crystal	case	method	remark	result
bare C54-TiSi2(001)	surface Ti atom (bonded to 8 Si, and to C and Co of the adsorbate; 0.1 Å below the adsorbate-free surface's top heavy atom) beside reacted Co(CO)3(NO) (split into C3CoO3 (on Si and Ti), N (on Si and Ti) and O (on Si and Ti)), coverage 0.64 per nm²	r2SCAN ΔSCF on r2SCAN+rVV10 geometries	its lab check passed, but had no case like this; the thin slab distorts; the surface is metastable, as it has a lower form; its calibration, in a metal, may not carry over; other products may be lower	Ti 2p3/2 core-level binding energy (CLBE, Fermi-level reference, aligned to one measured peak) 453.88 eV
pristine anatase TiO2(101)	surface Ti atom (bonded to 5 O, and to N of the adsorbate; 0.7 Å below the adsorbate-free surface's top heavy atom) beside intact adsorbed HNMe2, coverage 0.86 per nm²	HSE06 ΔSCF on r2SCAN+rVV10 geometries	its calibration, in a metal, may not carry over; less sure for a transition metal in a compound	E_B(Ti 2p3/2) (adsorbate-free surface E_vac = 0, calibrated to one experimental line) 463.59 eV